Computed values

scalar-relativistic Hartree-Fock gives the Na + V system (two neutral atoms in free space) (lowest unrestricted SCF solution located) (remark: unlike r2SCAN's) a number of unpaired electrons (nα − nβ) at r = 0.9 Å of 4.

HSE06 on r2SCAN+rVV10 geometries predicts that yttrium-doped wurtzite AlN (33.3% of cation sites) ((0001) thin film under -2% biaxial strain, one quasirandom Al32Y16N48 supercell) (remark: this method missed its lab check) has a computed band-gap energy (counting any defect levels) of 3.98 eV.

RPBE//r2SCAN+rVV10 gives the reaction 1/2 S2(g) → S(surface) on molybdenum (100) surface, bare before adsorption, with 7.6 × 10¹⁴ S atoms/cm² adsorbed (in-plane supercell area: 0.79 nm2) (remark: r2SCAN+rVV10 missed its lab check; r2SCAN+rVV10's magnetism here may be an artefact) an average reaction energy from zero to this coverage of -3.16 eV and a mean reaction energy between 5.1 nm⁻² and this coverage of -1.99 eV.

B3LYP-D4/C-PCM with 12 explicit outer waters gives the [IrCl6]³⁻ trianion in the aqueous phase (singlet state, octahedral geometry) an average Ir–Cl bond length of 2.410 Å, a number of H-bonds donated by the solute to the outer waters of 0.00 and a no. of H-bonds accepted from outer H₂O of 10.

HSE06+rVV10 on r2SCAN+rVV10 geometries gives one Cr atom on free-standing monolayer 1H-MoS2 with three empty S columns about one ring (where it lands, in a periodic sheet of 75 atoms) a highest occupied molecular orbital (HOMO) energy with respect to the vacuum on the atom's side of the sheet of -5.94 eV and a lowest unoccupied level relative to vacuum on the atom side of -5.04 eV.

rev-vdW-DF2 predicts that Al-terminated RuAl(100) slab with adsorbed cyclo[C(CHCH3)CHCHCHCH] (remark: this method missed its lab check) has an adsorption energy ΔE_ads (exothermic negative) of -2.64 eV and an E_form using CH4 gas and H2 gas as references of 5.63 eV.

rev-vdW-DF2 predicts that solid Cu(C15H21N2)2 (C15H21N2 has SMILES CN=C(C=C(C)[N-]CC(C)C)c1ccccc1) (molecular crystal, space group C2/c, Z = 2 in the primitive cell) (remark: this method missed its lab check on differences between like compounds; melting and decomposition are ignored; this method overstates metal-organics' vapor pressures, on average over tenfold; this functional's sublimation energies depend on the pseudopotentials) has a vapour pressure at 25 °C expressed as log₁₀(p/Pa) of -8.5, a vapour pressure at 150 °C expressed as log₁₀(p/Pa) of 0.4, a vapour pressure at 200 °C expressed as log₁₀(p/Pa) of 2.6, a vapour pressure at 250 °C expressed as log₁₀(p/Pa) of 4.4 and a solid–vapour equilibrium temperature at 1 Torr of 462 K.

DFT-r2SCAN predicts that a Sn dopant on an In site paired with a vacant O site in monoclinic ZnGaInO4 (space group P2/m) (ordered cation sublattice, In site [6 O, avg. 2.19 Å] and O site [1 Ga + 3 In, avg. 2.15 Å], net moment 0 μB (charge +3) and 1 μB (charge +2), charge +2 in a metastable configuration) (remark: one charge is never the lowest (negative U); the pair isn't bound at some charges; this method missed its lab check) has a (3+/2+) defect level above the top of the valence band of 1.38 eV and a (3+/2+) defect level below the bottom of the conduction band of 0.41 eV.

PBE0-D3(BJ) predicts that the gas-phase reaction NiCl2(NH3) → NiCl2 + NH3 has a Ni-N bond length to the leaving ligand in the reactant of 2.024 Å, a total WMBO to the leaving ligand of 0.34, a relaxed force constant (1/compliance constant) of the scissile bond of 130 N/m, a net Bader charge on the leaving group in the reactant of 0.16 e and an unrelaxed electronic dissociation energy of 139 kJ mol⁻¹.

r2SCAN+rVV10 predicts that the etch step *Hf + *OH + HCl(g) → *Hf-Cl + H2O(g) (HCl turning OH into H2O; once the site has reacted with 1 HCl) on clean m-HfO2(-111) (in-plane supercell area: 1.31 nm2) (remark: other bonds change too) has a product-state length of the new Hf-Cl bond of 2.55 Å.

RPBE//r2SCAN+rVV10 predicts that the reaction HBr(g) → HBr(surface, split or whole) on initially clean monoclinic ZrO2(-111) with 5.3 HBr per nm² adsorbed (in-plane supercell area: 1.33 nm2) (remark: not checked against measurements; a rebuilt layer, which a real surface needn't reach) has an average reaction energy from zero to this coverage of -0.82 eV and a mean reaction energy between 3.0 nm⁻² and this coverage of -0.47 eV.

r2SCAN-D4//ωB97X-D3(BJ) predicts that H⁻ formation from gaseous PHBr2 by electron-induced ion-pair dissociation, leaving PBr2⁺ (remark: not checked against measurements) has a thermodynamic threshold (T = 0 K) of 10.67 eV.

r2SCAN + a Boltzmann size-effect model gives rhombohedral Ni2LaSi (space group R-3m) (monocrystalline with (10-10) top facet, current flow along [-12-10], zero surface specularity) (remark: not checked against measurements; its bulk resistivity comes from a calculation that missed its lab check) an electrical resistivity as a 5 nm thin film at 295 K of 23.6 μΩ-cm, an electrical resistivity as a 10 nm thin film at 295 K of 17.8 μΩ-cm and an electrical resistivity as a 20 nm thin film at 295 K of 14.8 μΩ-cm.

DFT-r2SCAN gives an O atom (bonded to 3 In; 3.44 Å from the defect) at interstitial H (charge +1; as a hydroxyl; nearest metals In at 2.6 Å, In at 2.7 Å, In at 2.8 Å, In at 2.9 Å and In at 3.0 Å) in amorphous indium gallium oxide with an atomic In:Ga ratio of 3:1 (remark: not checked against measurements; a learned potential made the glass; includes a lasting rearrangement of the glass; without the cell's charged background, about 0.2 eV higher per unit of positive charge; with the core hole its sign may differ) an O 1s binding energy shift in the initial-state approximation, relative to the O mean in the pristine film of -0.26 eV and an initial-state O 1s core-level binding energy shift relative to the same atom in the defect-free structure of 0.06 eV.

CCSD(T)//PBE0-D3(BJ) gives the gas-phase reaction GeMe3(CF3) → GeMe3 + CF3 a bond dissociation enthalpy at 298 K of 348.9 kJ mol⁻¹.

ωB97M-V/C-PCM//B3LYP-D4 predicts that the aqueous cleavage of the Si-Si bond of SiH(GeH3)(SiH3)-SiH3 (a cluster model of SiGe) by F⁻ (3 further explicit waters, etchant at 1 mol/L, associative path) (remark: this method missed its lab check; no saddle was found, so a constrained structure stands in for it) has a Gibbs free energy ΔG at 25 °C of the second transition state, in which the Si–Si bond breaks, referenced to infinitely separated reactants of 103.4 kJ mol⁻¹.

r2SCAN+rVV10//rev-vdW-DF2 predicts that the reaction NH3* + F* → NH2* + HF* on Rh(111) (remark: the same calculation in rev-vdW-DF2 missed its lab check; a lower minimum lies just before the saddle; the slab's lower magnetic state isn't used) has a ΔE‡ from the separately adsorbed reactants of 0.77 eV.

B2GP-PLYP-D3(BJ)//ωB97X-D3(BJ) gives gaseous Ni(CO)3 (name: tricarbonylnickel) (remark: not checked against measurements; spin-contaminated) a vertical first electron affinity of 0.51 eV, an AEA of 0.88 eV and an anion VDE of 0.95 eV.

DFT-HSE06 gives a C dangling bond with three Si neighbors and an added Cl atom near the polar 4H-SiC/SiO2 interface (1.0 Å from the SiO2/4H-SiC(000-1) C-face interface (interface 2), on the 4H-SiC side) (remark: one site in one model; the site was built around H, so may be tight; a lower structure may be missing; not checked against measurements) a ΔE_pass (molecular Cl2 reference, EF at 4H-SiC midgap, negative if exothermic) of -0.40 eV and a passivation reaction energy (negative if exothermic) from HCl, releasing 1/2 H2 (Fermi level at mid-gap of 4H-SiC) of 0.58 eV.

DFT-r2SCAN predicts that a Ga atom (neighbours O at 1.84, 1.87 and 1.93 Å; H at 1.55 Å; nearest metal Zn at 3.15 Å; 1.55 Å from the defect) at an O vacancy holding one H (charge -1; as H on metal; the missing O was bonded to 2 Ga and 2 Zn; nearest metals Ga at 1.8 Å, Zn at 2.6 Å, Zn at 2.8 Å, Zn at 3.3 Å and Zn at 3.4 Å) in amorphous gallium zinc oxide with an atomic Ga:Zn ratio of 1:2 (remark: not checked against measurements; a learned potential made the glass; metals trap two of the electrons, and in HSE06 such forms are almost never as stable as charge +1; includes a lasting rearrangement of the glass; without the cell's charged background, about 0.2 eV higher per unit of positive charge; with the core hole its sign may differ) has a Ga 1s binding energy shift in the initial-state approximation, relative to the Ga mean in the pristine film of 0.15 eV and an initial-state Ga 1s core-level binding energy shift relative to the same atom in the defect-free structure of -0.43 eV.

r2SCAN+rVV10 gives a 3-atom Bi cluster on Co(0001) (lowest form found, unreacted with the surface) (remark: this method missed its lab check; a larger cell may hold a lower, longer shape) an energy gain per atom on clustering of isolated adatoms (positive if clustering is favorable) of 0.11 eV, an E_(N−1) + E1 − EN (adsorbed clusters and isolated adatom) of 0.16 eV and a per-atom atomisation energy of the adsorbed cluster into gas-phase atoms, leaving the clean slab of 3.69 eV.

RPBE + a Boltzmann size-effect model gives LuCd2 (space group P6/mmm) (averaged over orientations, single crystal with fully diffuse surfaces) (remark: not checked against measurements; its bulk resistivity comes from a calculation that missed its lab check; the phonons aren't converged; the lattice has imaginary phonons at 295 K in one or more functionals) an electrical resistivity as a 5 nm thin film at 295 K of 28.2 μΩ-cm, an electrical resistivity as a 10 nm thin film at 295 K of 22.5 μΩ-cm, an electrical resistivity as a 20 nm thin film at 295 K of 19.5 μΩ-cm and an electrical resistivity as a 50 nm thin film at 295 K of 17.8 μΩ-cm.

r2SCAN+rVV10 predicts that zinc blende GaN doped with 50% In on the cation sites (unstressed, disorder represented by a single Ga24In24N48 quasirandom cell) has an average volume per cation of 26.51 Å³.

transition-state theory on r2SCAN+rVV10 (no better than guessing on published processes) predicts that the initial uptake of PCl3 with no inhibitor on Si(110), with one H on each top Si atom versus amorphous SiO2 with 4.1 OH per nm² (precursor at 10 Pa) (remark: this method missed its lab check on sticking probabilities; first steps on ideal surfaces, not a film's selectivity; one patch of a glass that a learned potential made; the slab has a lower form; this approach missed its lab check on selectivity) has a log10 of the uptake rate on H-terminated Si(110) over that on SiO2 (400 °C) of -6.2, a log10 of the uptake rate on H-terminated Si(110) over that on SiO2 (500 °C) of -5.3 and a log10 of the uptake rate on H-terminated Si(110) over that on SiO2 (600 °C) of -4.6.